First-principles data

According to PBEsol + Boltzmann transport with electron-phonon scattering, anti-CdI2-type Ti2O (P-3m1) (remark: the same calculation in r2SCAN missed its lab check) has a phonon-limited electrical resistivity along a at 295 K of 32.7 μΩ-cm, an electron-phonon resistivity at 295 K along [001] of 13.8 μΩ-cm, a phonon-limited ρ (295 K, from direction-averaged σ) of 22.5 μΩ-cm and an EMFP at 295 K (ρλ product / phonon-limited resistivity) of 6.93 nm.
According to PBEsol + Boltzmann transport with electron-phonon scattering, cubic PdAl2 (Fm-3m) (remark: the same calculation in r2SCAN missed its lab check) has an intrinsic (phonon-limited) resistivity ρ at 295 K of 6.00 μΩ-cm and an EMFP at 295 K (ρλ product / phonon-limited resistivity) of 13.0 nm.
According to PBEsol + Boltzmann transport with electron-phonon scattering, half-Heusler MgAuSn (remark: the same calculation in r2SCAN missed its lab check) has an intrinsic (phonon-limited) resistivity ρ at 295 K of 7.23 μΩ-cm and an EMFP at 295 K (ρλ product / phonon-limited resistivity) of 16.6 nm.
According to r2SCAN + Boltzmann transport with electron-phonon scattering, tetragonal NiRhP (P4/nmm) (remark: this method missed its lab check) has a phonon-limited electrical resistivity along a at 295 K of 19.9 μΩ-cm, an electron-phonon resistivity at 295 K along [001] of 19.2 μΩ-cm, a phonon-limited ρ (295 K, from direction-averaged σ) of 19.7 μΩ-cm and an EMFP at 295 K (ρλ product / phonon-limited resistivity) of 16.0 nm.
According to r2SCAN + Boltzmann transport, β-LiAg (Pm-3m) (remark: this method missed its lab check) has an intrinsic (phonon-limited) resistivity ρ at 295 K of 7.54 μΩ-cm, an intrinsic (phonon-limited) resistivity ρ at 373 K of 9.71 μΩ-cm and an intrinsic (phonon-limited) resistivity ρ at 673 K of 17.9 μΩ-cm.
At the r2SCAN + Boltzmann transport with electron-phonon scattering level, CrB-type HfAl (cell edges ordered a < c < b) (remark: this method missed its lab check) shows a phonon-limited electrical resistivity along a at 295 K of 14.8 μΩ-cm, an electrical resistivity due to phonon scattering at 295 K, current along b of 40.9 μΩ-cm, an electron-phonon resistivity at 295 K along [001] of 34.9 μΩ-cm, a phonon-limited ρ (295 K, from direction-averaged σ) of 24.8 μΩ-cm and an EMFP at 295 K (ρλ product / phonon-limited resistivity) of 5.24 nm.
According to RPBE + Boltzmann transport, orthorhombic YPd (Cmcm) (remark: the same calculation in r2SCAN missed its lab check) has a phonon-limited electrical resistivity along a at 295 K of 15.1 μΩ-cm, an electrical resistivity due to phonon scattering at 295 K, current along b of 24.6 μΩ-cm, an electron-phonon resistivity at 295 K along [001] of 10.2 μΩ-cm and a direction-averaged phonon-limited resistivity at 295 K of 14.7 μΩ-cm.
At the PBEsol + Boltzmann transport with electron-phonon scattering level, Li2PtSb (F-43m) (remark: the same calculation in r2SCAN missed its lab check) shows an intrinsic (phonon-limited) resistivity ρ at 295 K of 16.0 μΩ-cm and an EMFP at 295 K (ρλ product / phonon-limited resistivity) of 7.17 nm.
At the PBEsol + Boltzmann transport with electron-phonon scattering level, B1 LuS (remark: the same calculation in r2SCAN missed its lab check) shows an intrinsic (phonon-limited) resistivity ρ at 295 K of 19.2 μΩ-cm and an EMFP at 295 K (ρλ product / phonon-limited resistivity) of 4.75 nm.
According to PBEsol + Boltzmann transport with electron-phonon scattering, Heusler MgNi2In (remark: the same calculation in r2SCAN missed its lab check) has an intrinsic (phonon-limited) resistivity ρ at 295 K of 6.09 μΩ-cm and an EMFP at 295 K (ρλ product / phonon-limited resistivity) of 12.3 nm.
According to PBEsol + Boltzmann transport, CaF2-type PtAl2 (remark: the same calculation in r2SCAN missed its lab check) has an intrinsic (phonon-limited) resistivity ρ at 295 K of 6.58 μΩ-cm, an intrinsic (phonon-limited) resistivity ρ at 373 K of 8.55 μΩ-cm and an intrinsic (phonon-limited) resistivity ρ at 673 K of 15.9 μΩ-cm.
At the RPBE + Boltzmann transport with electron-phonon scattering level, CsCl-type LaIn (Pm-3m) (remark: the same calculation in r2SCAN missed its lab check; the lattice has imaginary phonons at 295 K in one or more functionals) shows an intrinsic (phonon-limited) resistivity ρ at 295 K of 40.1 μΩ-cm and an EMFP at 295 K (ρλ product / phonon-limited resistivity) of 7.46 nm.
At the r2SCAN + spin-orbit coupling + Boltzmann transport level, cubic ScRu3C (Pm-3m) (remark: the same calculation in r2SCAN missed its lab check) shows an intrinsic (phonon-limited) resistivity ρ at 295 K of 13.5 μΩ-cm, an intrinsic (phonon-limited) resistivity ρ at 373 K of 18.0 μΩ-cm and an intrinsic (phonon-limited) resistivity ρ at 673 K of 36.0 μΩ-cm.
According to r2SCAN + spin-orbit coupling + Boltzmann transport, tetragonal Pt2CuIn (P4/mmm) (remark: the same calculation in r2SCAN missed its lab check) has a phonon-limited electrical resistivity along a at 295 K of 10.2 μΩ-cm, an electron-phonon resistivity at 295 K along [001] of 5.87 μΩ-cm and a direction-averaged phonon-limited resistivity at 295 K of 8.17 μΩ-cm.
According to PBEsol + Boltzmann transport with electron-phonon scattering, orthorhombic BaPb (Cmcm) (unit cell chosen so that c < a < b) (remark: the same calculation in r2SCAN missed its lab check) has a phonon-limited electrical resistivity along a at 295 K of 47.9 μΩ-cm, an electrical resistivity due to phonon scattering at 295 K, current along b of 180 μΩ-cm, an electron-phonon resistivity at 295 K along [001] of 31.7 μΩ-cm, a phonon-limited ρ (295 K, from direction-averaged σ) of 51.7 μΩ-cm and an EMFP at 295 K (ρλ product / phonon-limited resistivity) of 8.59 nm.
At the r2SCAN + Boltzmann transport level, CaNi2Ge2 (I4/mmm) (remark: this method missed its lab check) shows a phonon-limited electrical resistivity along a at 295 K of 19.4 μΩ-cm, an electron-phonon resistivity at 295 K along [001] of 16.4 μΩ-cm and a direction-averaged phonon-limited resistivity at 295 K of 18.3 μΩ-cm.